Computed values

cubic Ni3Si (space group No. 221), dissolved Be, rich limits from the elemental reference phases or the onset of spontaneous vacancy formation, neglecting secondary compound phases by optB86b-vdW on r2SCAN geometries (remark: not checked against measurements) => equilibrium interstitial diffusion activation energy Q in the Ni-rich limit, measured from its lowest-energy site 3.34 eV, equilibrium interstitial diffusion activation energy Q in the Si-rich limit, measured from its lowest-energy site 3.55 eV
Zr (space group P63/mmc), dissolved Zn by PBEsol on r2SCAN geometries (remark: the same calculation in r2SCAN missed its lab check; this route is in doubt) => activation energy for interstitial diffusion at equilibrium, referenced to the most stable site 2.09 eV